Simulation summary

- tetragonal HgIn₂S₄ (mercury thioindate) [I-4, No. 82]: PBEsol orientationally averaged effective hole mass (harmonic average) 0.325 m_0, shear modulus (VRH average) 15.78 GPa, Hill Young's modulus E_H 40.29 GPa, elastic tensor component C11 40.41 GPa, elastic tensor component C12 23.52 GPa
- cubic ordered CuI₀.₇₅Cl₀.₂₅ [P-43m, No. 215], -0.5% biaxial strain parallel to (001): PBEsol orientationally averaged effective hole mass (harmonic average) 0.429 m_0, strain energy 0.219 meV per atom, avg. in-plane stress (+ = tension) -0.225 GPa
- monoclinic KTlO [C2/m, No. 12], -0.8% [100] uniaxial strain: N12 orientationally averaged effective hole mass (harmonic average) 1.733 m_0
- rhombohedral C₅N₄ [R3c, No. 161]: r2SCAN+D3(BJ) (remark: doubtful) orientationally averaged effective hole mass (harmonic average) 2.916 m_0
- tetragonal Sr₄Sb₂Se [I4/mmm, No. 139]: PBEsol orientationally averaged effective hole mass (harmonic average) 0.232 m_0
- monoclinic Te₂O₂SeS [Pm, No. 6], (001)-plane biaxial strain: +2%, cell clamped out of plane: r2SCAN+D3(BJ) orientationally averaged effective hole mass (harmonic average) 0.793 m_0, 50th-percentile optical transition energy 4.143 eV, strain energy 4.616 meV per atom, avg. in-plane stress (+ = tension) 1.949 GPa
- Hg2Mg6S7Se [P3m1]: r2SCAN orientationally averaged effective hole mass (harmonic average) 0.537 m_0
- cubic ordered RbMg₀.₅Hg₀.₅F₃ [Fm-3m, No. 225]: TASK (remark: doubtful) orientationally averaged effective hole mass (harmonic average) 4.303 m_0
- monoclinic CaOF [C2/m, No. 12], (001)-plane biaxial strain: +3.6%, cell clamped out of plane: LDA (remark: doubtful) orientationally averaged effective hole mass (harmonic average) 6.395 m_0
- rhombohedral TlFeCl₆ [R-3, No. 148]: r2SCAN (remark: doubtful) orientationally averaged effective hole mass (harmonic average) 1.800 m_0
- trigonal SiBi₄Se₇ [P-3m1, No. 164]: r2SCAN+rVV10 (remark: doubtful) orientationally averaged effective hole mass (harmonic average) 0.277 m_0
- rhombohedral CsOsF₆ (caesium hexafluoroosmate(V)) [R-3m, No. 166], +1% [1-100] uniaxial strain: r2SCAN (remark: doubtful: two programs disagree under PBEsol) orientationally averaged effective hole mass (harmonic average) 8.352 m_0
- triclinic C₇H₅N₃O₆ [P-1, No. 2]: LDA orientationally averaged effective hole mass (harmonic average) 4.097 m_0
- LiZrIrSi [F-43m]: PBEsol orientationally averaged effective hole mass (harmonic average) 0.676 m_0, shear modulus (VRH average) 80.27 GPa, Hill Young's modulus E_H 208.2 GPa, elastic tensor component C11 243.6 GPa, elastic tensor component C12 134.3 GPa
- monoclinic AlGaO₃ [C2/c, No. 15], +0.8% biaxial strain parallel to (001): r2SCAN orientationally averaged effective hole mass (harmonic average) 2.040 m_0, strain energy 1.198 meV per atom, avg. in-plane stress (+ = tension) 2.718 GPa
- cubic SnTiBr₆ [Fm-3m, No. 225]: LDA (remark: doubtful) orientationally averaged effective hole mass (harmonic average) 0.299 m_0